Simulation summary

We ran r2SCAN on barium fluorotitanate (BaTiF$_{6}$) (R-3m) and found that its field gradient Vzz (Ba) is 5.65 ×10²¹ V/m², its field gradient's asymmetry (Ba) is 0.00, its quadrupole coupling size (Ba) is 32.2 MHz, its highest NQR line (Ba) is 16.1 MHz, its field gradient Vzz (Ti) is -1.50 ×10²¹ V/m² and its field gradient's asymmetry (Ti) is 0.00.
We ran r2SCAN on FeGaGe (Fddd) and found that its field gradient Vzz (Fe) is 1.41 ×10²¹ V/m², its field gradient's asymmetry (Fe) is 0.49, its field gradient Vzz (Ga) is -12.0 ×10²¹ V/m², its field gradient's asymmetry (Ga) is 0.76, its quadrupole coupling size (Ga) is 49.5 MHz and its highest NQR line (Ga) is 27.0 MHz.
We ran r2SCAN on LaPd$_{3}$Zn$_{9}$ (C2/m) and found that its field gradient Vzz (La) is 10.0 ×10²¹ V/m², its field gradient's asymmetry (La) is 0.41, its quadrupole coupling size (La) is 50.0 MHz and its highest NQR line (La) is 10.5 MHz.
We ran r2SCAN on Ta$_{2}$FePdSn$_{2}$ (I-42d) and found that its field gradient Vzz (Ta) is -7.23 ×10²¹ V/m², its field gradient's asymmetry (Ta) is 0.73, its quadrupole coupling size (Ta) is 554 MHz, its highest NQR line (Ta) is 112 MHz, its field gradient Vzz (Fe) is 0.82 ×10²¹ V/m² and its field gradient's asymmetry (Fe) is 0.00.
When Pd$_{2}$CuZn$_{3}$ (P4/mmm) is calculated with r2SCAN, the field gradient Vzz (Pd) is 2.33 ×10²¹ V/m², the field gradient's asymmetry (Pd) is 0.00, the quadrupole coupling size (Pd) is 37.2 MHz, the highest NQR line (Pd) is 11.2 MHz, the field gradient Vzz (Cu) is 0.32 ×10²¹ V/m² and the field gradient's asymmetry (Cu) is 0.00.
When Na$_{3}$PaGe$_{2}$Te$_{6}$ (C2/m) is calculated with r²SCAN+rVV10, the field gradient Vzz (Pa) is 11.2 ×10²¹ V/m², the field gradient's asymmetry (Pa) is 0.01, the field gradient Vzz (Ge) is -1.43 ×10²¹ V/m², the field gradient's asymmetry (Ge) is 0.01, the quadrupole coupling size (Ge) is 6.77 MHz and the highest NQR line (Ge) is 1.13 MHz.
We ran r2SCAN on Sc4Zr2In3N3 (C2/c) and found that its field gradient Vzz (Zr) is 3.64 ×10²¹ V/m², its field gradient's asymmetry (Zr) is 0.16, its quadrupole coupling size (Zr) is 15.5 MHz and its highest NQR line (Zr) is 4.62 MHz.
When CoFeS$_{2}$ (Aem2) is calculated with r²SCAN+rVV10, the field gradient Vzz (Co) is 4.29 ×10²¹ V/m², the field gradient's asymmetry (Co) is 0.19, the quadrupole coupling size (Co) is 43.6 MHz, the highest NQR line (Co) is 9.31 MHz, the field gradient Vzz (Fe) is 4.31 ×10²¹ V/m² and the field gradient's asymmetry (Fe) is 0.71.
We ran r2SCAN on Sc$_{2}$Si$_{9}$B$_{36}$C (Cm) and found that its field gradient Vzz (Sc) is 1.50 ×10²¹ V/m², its field gradient's asymmetry (Sc) is 0.03, its quadrupole coupling size (Sc) is 7.96 MHz, its highest NQR line (Sc) is 1.70 MHz, its field gradient Vzz (C) is -0.87 ×10²¹ V/m² and its field gradient's asymmetry (C) is 0.01.
When Ac$_{2}$ZnRhO$_{6}$ (P2$_{1}$/c) is calculated with r2SCAN, the field gradient Vzz (Zn) is 0.66 ×10²¹ V/m², the field gradient's asymmetry (Zn) is 0.74, the quadrupole coupling size (Zn) is 1.94 MHz, the highest NQR line (Zn) is 0.536 MHz, the field gradient Vzz (Rh) is -17.9 ×10²¹ V/m² and the field gradient's asymmetry (Rh) is 0.02.
We ran r2SCAN on Ti6FeRh (I4/mmm) and found that its field gradient Vzz (Fe) is -2.42 ×10²¹ V/m², its field gradient's asymmetry (Fe) is 0.00, its field gradient Vzz (Rh) is -1.05 ×10²¹ V/m² and its field gradient's asymmetry (Rh) is 0.00.
When Ag2TeSeS2 (Cc) is calculated with r2SCAN, the field gradient Vzz (Te) is -31.8 ×10²¹ V/m², the field gradient's asymmetry (Te) is 0.21, the field gradient Vzz (Se) is 40.2 ×10²¹ V/m² and the field gradient's asymmetry (Se) is 0.11.